When one HCl molecule on free-standing trigonal-prismatic (1H) monolayer MoS$_2$ with a vacancy cluster of one Mo and all six surrounding S is calculated with rev-vdW-DF2 on r2SCAN+rVV10 geometries (remark: r2SCAN+rVV10 missed its lab check on the few such cases measured; the empty opening is metastable; one such state, which may not be the lowest), the dissociative chemisorption energy relative to the free gas molecule is -3.58 eV.

When one O$_2$ molecule on free-standing monolayer h-BN with a ten-atom, two-ring pore whose 8 edge atoms are each terminated by one H (relaxed defect asymmetric between its two sides, one designated the upper) is calculated with RPBE-D3(0) on r2SCAN+rVV10 geometries (remark: r2SCAN+rVV10 missed its lab check on the few such cases measured; the molecule can also react with the sheet; partly strain, at r2SCAN+rVV10's lattice constant; only a gas that has settled in a well meets a barrier), the energy of the penetration transition state with respect to the free gas is -0.069 eV.

When one Xe atom on free-standing monolayer h-BN with a 16-atom hole (four rings, fused as in pyrene) whose 10 rim atoms each carry one H (relaxed defect asymmetric between its two sides, one designated the upper) is calculated with r2SCAN+rVV10 (remark: r2SCAN+rVV10 missed its lab check on the few such cases measured; only a gas that has settled in a well meets a barrier), the energy of the penetration transition state with respect to the free gas is -0.136 eV.

We ran RPBE-D3(0) on r2SCAN+rVV10 geometries on one N2 molecule on free-standing pristine monolayer InSe (remark: r2SCAN+rVV10 missed its lab check on the few such cases measured; bonds of the sheet break open; partly strain, at r2SCAN+rVV10's lattice constant) and found that its energy of the penetration transition state with respect to the free gas is 3.50 eV, its activation barrier E$_a$ for the physisorbed species to penetrate the sheet is 3.59 eV and its maximum energy along the penetration path relative to the in-pore well is 0.86 eV.

We ran r2SCAN+rVV10 on one Xe guest atom on suspended monolayer graphene with a six-vacancy pore (one ring) (remark: r2SCAN+rVV10 missed its lab check on the few such cases measured) and found that its energy of the penetration transition state with respect to the free gas is 0.36 eV, its physisorption energy (negative if bound) is -0.195 eV and its activation barrier E$_a$ for the physisorbed species to penetrate the sheet is 0.56 eV.